* BaAgSi (No. 194), using the BaCuSi cell parameters: HSE12s+SOC density of states within about 0.2 eV of the Fermi energy 0.505 states/eV per atom
* ZrTi3Se8 (No. 166): rVV10 atomic volume 24.1 A^3/atom
* LaAu2Zn2 (No. 139), uniaxial strain ε = +1.5% along [001]: PBEsol density of states within about 0.2 eV of the Fermi energy 0.566 states/eV per atom, E_strained − E_unstrained 0.305 meV/atom, uniaxial stress (+ tensile, − compressive) 0.526 GPa
* γ′-Ni3Al (No. 221), uniaxial strain ε = -1% along [001]: HSE06 computed band gap 0.00 eV [expt.: unstrained Ni3Al (Cu3Au type, Pm-3m): band gap 0 eV (a metal, no gap)]
* ZnN6 (No. 5), uniaxial strain ε = +2% along [100]: PBEsol (remark: without LO-TO splitting) highest phonon wavenumber at q = 0 (without LO–TO splitting) 2219 cm-1
* Li3AgGe2O6 (No. 4): PBEsol+D3(BJ) (remark: doubtful: it includes the strain energy of another functional's geometry) ΔEf -1.65 eV/atom
* AgMn2TlTe4 (No. 121): SevenNet-l3i5 (machine-learned potential) (remark: without LO-TO splitting) highest phonon wavenumber at q = 0 (without LO–TO splitting) 177 cm-1
* W2TaMo3 (P2/m), on the lattice of Ti2TaMo3: MS-PBEl density of states within about 0.2 eV of the Fermi energy 0.418 states/eV per atom
* YAgSe2 (No. 12): PBEsol computed lowest direct bandgap 1.568 eV
* MgZr3Ti2 (No. 123): HSE06 lowest zone-center optical phonon frequency (negative if imaginary) 69.90 cm-1
* BeMgSn2As4 (I-42m): rVV10 atomic volume 25.9 A^3/atom
* Cs2CdS2 (Ibam), +0.8% biaxial strain in the (010) plane: HSE06 computed band gap 3.26 eV